Task: estimate the PW91 result for PbBe2Ge2 in P4/nmm, no. 129 (uniaxially strained by +1.5% along [100]) (remark: doubtful: the k-mesh, or the interpolation on it, may be too coarse).
Answer: density of states within about 0.2 eV of the Fermi level 0.191 states/eV per atom